We ran DFT-PBEsol on substitutional Zn on Cu sites at the θ-CuAl2 (112)[1-10] symmetric tilt boundary (solute concentration per unit boundary area: 1.21 nm⁻²) (remark: not checked against measurements; may include another fault beside the boundary; a lower structure may exist) and found that its most-stable-site segregation energy, bulk CuAl2 same-site reference, negative when bound is -0.13 eV.